| compound | symmetry | system | theory | remark | result |
|---|---|---|---|---|---|
| GaLi₂Ca | Fm3̄m | - | DFT (r2SCAN) | - | volume per atom 19.7 Å³/atom |
| VZr₂Sb | P4/mmm | on the lattice of Zr2NbSb | WC | - | DOS within ~0.2 eV of E_F 0.862 states/eV per atom; mean Fermi speed 2.876 10⁵ m/s |
| TaCo2Al5 | I4/mmm | at 6 GPa | DFT-PBEsol | - | DOS within ~0.2 eV of E_F 0.189 states/eV per atom |
| Ge₄SiC₃ | P6̄m2 | - | MACE-MPA-0 (machine-learned potential) | doubtful: it includes the strain energy of another functional's geometry | ΔH_f 1.22 eV/atom |
| Cd₂SrBr₆ | C2/m | - | SevenNet-l3i5+D3(BJ) (machine-learned potential) | - | volume per atom 33.2 Å³/atom |
| Pb2CdSnTe4 | R3m | -1.5% uniaxial strain along [0001], other dimensions held | hybrid DFT (HSE06) | doubtful: the cell may not be fully relaxed | calculated band gap E_g 0.55 eV |
| CaMnO2 | P4/mmm | spins 90° spiral | DFT-PBEsol | - | calculated band gap E_g 0.00 eV |
| WInN₃ | Pmc2₁ | +1% biaxial strain in the (001) plane | AK13 | - | strong-absorption onset (α = 10 μm⁻¹) 2.253 eV; spectral reflectance at 589 nm 35.38 %; index of refraction n for 589 nm light 3.901; 589 nm extinction coefficient 0.358; index of refraction n for 193 nm light 2.101; 193 nm extinction coefficient 1.676 |